First-principles data

orthorhombic Pd6Au2Si in Amm2, #38 / HSE / calculated E_gap 0.00 eV
monoclinic LaAuS2 in Pc, #7 / HSE / calculated E_gap 2.57 eV
MnHfO4 in P2/c / r2SCAN+U / mean atomic spin moment of manganese including its induced spin density 3 μ_B
monoclinic C8H15NO6 in P2_1, #4 / r2SCAN+rVV10 / d_NN(H–O) 0.98 angstrom / d_NN(H–N) 1.02 angstrom / d_NN(C–H) 1.09 angstrom / d_NN(C–O) 1.24 angstrom
cubic K2BiNpO6 in Fm-3m, #225 / r²SCAN / electric field gradient V_zz at K 0.00 ×10²¹ V/m² / electric field gradient V_zz at Bi 0.00 ×10²¹ V/m² / electric field gradient V_zz at Np 0.00 ×10²¹ V/m² / electric field gradient V_zz at O 5.96 ×10²¹ V/m² / EFG asymmetry (O) 0.00 / O NQCC (absolute value) 3.69 MHz
K3Ce3PaSe8 in R-3m / r2SCAN+rVV10 / net magnetization 0.27 μB per atom
monoclinic PS3F in Pc, #7 / r2SCAN+rVV10 / G 4.9 GPa / elastic modulus 13.0 GPa / Poisson's ratio ν 0.32 / ρ 2.17 g/cm³ / bulk modulus of elasticity 11.6 GPa / universal anisotropy index A^U 3.4
Pb3CdSe4 in R-3m / r2SCAN+rVV10 shifted to the HSE06 gap / refractive index n (λ → ∞) 3.84 / optical dielectric constant 14.8 / index of refraction n for 589 nm light 5.34 / Δn(λ → ∞) 0.122 / Δn at 589 nm 0.133 / direct optical absorption onset E_onset at 1 μm⁻¹ 1.57 eV
trigonal TaNbInC in P-3m1, #164 / r²SCAN / ε″ (interband, 3 eV) 20 / ε″ (interband, 5 eV) 12
triclinic Y3PdPt in P-1, #2 / r²SCAN / average Bader volume of Y 19.7 Å3 / average Bader volume of Pd 33.8 Å3 / average Bader volume of Pt 35.6 Å3
Pd3PtSe4 in P42/m / r²SCAN / palladium 4d occupation number per atom 9.0 / Pd 4d-band center vs. E_F (occupied states) -2.30 eV / platinum 5d occupation number per atom 8.8 / Pt 5d-band center vs. E_F (occupied states) -2.19 eV / selenium 4p occupation number per atom 4.3 / Se 4p-band center vs. E_F (occupied states) -3.43 eV
rhombohedral MgTi2VO6 in R3, #146 / r2SCAN+U / net magnetization 0.00 μB per atom
HfZrCo2H6 in Amm2 / r²SCAN / electric field gradient V_zz at Hf -7.12 ×10²¹ V/m² / EFG asymmetry (Hf) 0.72 / Hf NQCC (absolute value) 580 MHz / frequency of the uppermost Hf NQR line 117 MHz / electric field gradient V_zz at Zr -3.67 ×10²¹ V/m² / EFG asymmetry (Zr) 0.44
CaAu4As in F-43m / r²SCAN / DOS at the Fermi level (SOC included) 0.40 per eV per atom
orthorhombic Gd2Ir2Be in Immm, #71 / r²SCAN / average Bader volume of Gd 17.4 Å3 / average Bader volume of Ir 28.6 Å3 / average Bader volume of Be 3.3 Å3
rhombohedral Sc4NiRh2Pt in R-3m, #166 / r²SCAN / d_NN(Sc–Rh) 2.73 angstrom / d_NN(Sc–Ni) 2.74 angstrom / d_NN(Sc–Pt) 2.80 angstrom
TaNb2Fe8Al in P3m1 / r²SCAN / shortest Fe–Fe distance 2.38 angstrom / d_NN(Nb–Fe) 2.78 angstrom / d_NN(Fe–Al) 2.80 angstrom / d_NN(Ta–Fe) 2.80 angstrom
trigonal Ag4ZnGa7 in P-3m1, #164 / r²SCAN / formation energy from the elements 0.05 eV/atom
rhombohedral K4La3AcSe8 in R-3m, #166 / r2SCAN+rVV10 / average volume per atom 32.4 Å^3/atom
orthorhombic Mn5Ru in Cmmm, #65 / r²SCAN / density of states at the Fermi level 0.54 per eV per atom
tetragonal CaLa2MgCo in P4/mmm, #123 / r²SCAN / Ca 3d contribution to N(E_F) in states per eV per Ca atom 0.46 / La 5d contribution to N(E_F) in states per eV per La atom 0.97 / La 4f contribution to N(E_F) in states per eV per La atom 0.073 / Co 3d contribution to N(E_F) in states per eV per Co atom 0.39
orthorhombic Ba5RhBi2 in Pbam, #55 / r2SCAN+rVV10 / bulk elastic modulus 28 GPa
monoclinic rhodium tribromide in C2/m, #12 / r2SCAN+rVV10 / rhodium 4d occupation number per atom 7.8 / centroid of the occupied Rh 4d PDOS (E_VBM = 0) -2.30 eV / bromine 4p occupation number per atom 5.2 / centroid of the occupied Br 4p PDOS (E_VBM = 0) -2.88 eV
rhombohedral Cd2ScPaO6 in R3, #146 / r²SCAN / m_h* (ab plane) 5.1 mₑ / m*_h,∥c 3.3 mₑ
orthorhombic BiSc2TeO8 in Cmmm, #65 / r²SCAN / density of states at the Fermi level 0.098 per eV per atom
monoclinic C7H10O6 in P2_1, #4 / r2SCAN+rVV10 shifted to the HSE06 gap / refractive index along c* at a wavelength of 589 nm 1.55 / n (E ∥ b, λ = 589 nm) 1.60 / refractive index along the a axis at 589 nm 1.66
triclinic bismuth(III) azide in P-1, #2 / r2SCAN+rVV10 / G 14.6 GPa / elastic modulus 37.0 GPa / Poisson's ratio ν 0.26 / ρ 4.14 g/cm³ / bulk modulus of elasticity 24.5 GPa / universal anisotropy index A^U 2.8
monoclinic Cs2Tl2Sb in C2/c, #15 / r2SCAN+rVV10 / Sb 5s-band center vs. E_F (occupied states) -8.71 eV / antimony 5p occupation number per atom 3.8 / Sb 5p-band center vs. E_F (occupied states) -1.95 eV
orthorhombic Sc3RhIn2AlGe2 in Amm2, #38 / r²SCAN / G 63.8 GPa / elastic modulus 158 GPa / Poisson's ratio ν 0.24 / ρ 6.23 g/cm³ / bulk modulus of elasticity 102 GPa / universal anisotropy index A^U 0.16
monoclinic Sr2MgAg3 in Cm, #8 / r²SCAN / electric field gradient V_zz at Mg 0.48 ×10²¹ V/m² / EFG asymmetry (Mg) 0.09 / Mg NQCC (absolute value) 2.30 MHz / frequency of the uppermost Mg NQR line 0.690 MHz
orthorhombic rhodium(VI) fluoride / r2SCAN+rVV10 / formation energy from the elements -1.45 eV/atom
orthorhombic Sr3Ni2Si3 in Cmcm, #63 / r²SCAN / formation energy from the elements -0.42 eV/atom